Computed values

bare Ru(0001) versus amorphous HfO2 with 6.7 OH per nm², initial uptake of HfCl4 after the inhibitor trimethoxy(propyl)silane (100 Pa; a layer with a one-molecule gap in each cell wherever it stays), precursor at 10 Pa by transition-state theory on r²SCAN+rVV10 (no better than guessing on published processes) (remark: this method missed its lab check on sticking probabilities; first steps on ideal surfaces, not a film's selectivity; one patch of a glass that a learned potential made; this approach missed its lab check on selectivity; uptake on Ru(0001) may be too high) => log10 of the uptake rate ratio of Ru(0001) to HfO₂ at 150 °C 0.0